Computed values

formula  space group  case  theory  result
BeHfSi  P63/mmc, hexagonal  gallium replacing silicon (Ga(Si)), 1 in 24  PET-OMAD-S (machine-learned potential)  substitution energy 0.61 eV
In4S3Se3  C2  -  HSE06  shortest distance between two atoms 2.542 Å